Simulation summary

HSE predicts that KTcCl3 (Cc, No. 9) has a calculated max. energy gap near EF of 3.499 eV and a calculated E_LUMO − E_HOMO of 3.499 eV.
r²SCAN predicts that N(O) (site 1 of 3) in monoclinic dirubidium molybdate (1 out of 16) has a unit-cell parameter a of 12.84 angstrom, a cell parameter along the b axis of 6.294 angstrom, a cell parameter along the c axis of 7.871 angstrom, a mean dopant–nearest-neighbour distance of 1.849 angstrom and a ΔV_atom/V_atom of 0.882 %.
LDA gives Ga4Se3S (P-6m2, No. 187) (remark: doubtful: it includes the strain energy of another functional's geometry) a formation enthalpy of -0.58 eV per atom.
r2SCAN+SOC predicts that the (110) surface of SrZrPd2 (P4/mmm) (4.8 Å film) has a WF of 2.85 eV.
GGA-PBEsol predicts that a neutral Ru vacancy (site 1 of 2) in NbWRu2O8 (Pmmm) (36-atom cell, from the pure elements) has a formation energy of 0.46 eV.
HSEsol gives the (101) surface of LaCu2Zn4 (I4/mmm) (4.0 Å film) a WF of 4.29 eV.
HSE gives NaAg3S2 (Fd-3m, No. 227) a calculated max. energy gap near EF of 1.959 eV and a calculated E_LUMO − E_HOMO of 1.959 eV.
GGA-PBEsol gives the (110) face of BaCaAu2 (Fm-3m, No. 225) (film 5.3 angstroms in thickness) (remark: doubtful) an average DOS within approximately ±0.2 eV of the Fermi level of 0.726 states/eV per atom.
BLYP predicts that V substituting for Y in fergusonite YNbO4 (C2/c) (1 in 8) (remark: doubtful: it includes the strain energy of another functional's geometry) has a ΔE_sub of 5.56 eV.
When YTe (Fm-3m) is measured, the band gap is 0 eV (a metal, no gap). HSE gives rock-salt yttrium monotelluride (Fm-3m, No. 225) a calculated E_gap of 0.00 eV.
rev-vdW-DF2 gives a sheet of Mg2SeI2 (R-3m, No. 166) (2 ML) a CBM depth below vacuum of 3.72 eV.
HSE gives Ni(Pd) in HfPdSi (Pnma, No. 62) (12.5% Ni-doped) a calculated E_LUMO − E_HOMO of 0.000 eV.